Calculated properties

r²SCAN+U shifted to the HSE06 gap gives CsCdUBr₆ (space group P312, trigonal) a long-wavelength index of refraction of 1.75, an optical dielectric constant of 3.07, a refractive index at a wavelength of 589 nm of 1.83, a static electronic birefringence of 0.029, a double refraction for 589 nm light of 0.072 and a photon energy hν at the 1 per micron onset of direct absorption of 2.39 eV. r²SCAN+rVV10 predicts that ordered Cd₀.₅Zn₀.₅Te₀.₅Se₀.₅ (space group I2₁2₁2₁, orthorhombic) has an average electron effective mass of 0.11 mₑ. r²SCAN+rVV10 gives C₁₃H₉N₅O₂ (space group P1̄, triclinic) an electron effective mass in a direction tilted 30 degrees from the a axis of 2.9 mₑ, an electron effective mass at 7° from [101] of 5.7 mₑ and an electron effective mass m* along a direction tilted 4° from the reciprocal axis b* of 20 mₑ. DFT-r2SCAN gives Er₃Co₂Ge₄ (space group C2/m, monoclinic) an Er 5d projected DOS at the Fermi level (states/eV per Er atom) of 0.53, a Co 3d projected DOS at the Fermi level (states/eV per Co atom) of 0.76, a Ge 4s projected DOS at the Fermi level (states/eV per Ge atom) of 0.020 and a Ge 4p projected DOS at the Fermi level (states/eV per Ge atom) of 0.19. r²SCAN+rVV10 gives BaHgGa₂Br₈ (space group R3̄, rhombohedral) a volume per atom of 34.4 Å³/atom. DFT-r2SCAN predicts that Mg2Au8Al (space group Immm) has a K0 of 118 GPa. DFT-r2SCAN predicts that NbNiRu₂ (space group P4/mmm, tetragonal) has an enthalpy of formation of -0.23 eV per atom. r²SCAN+U gives Ba2YWO6 (space group R-3m) an absolute value of the spin moment μS at the W site (SOC included) of 0.40 μB.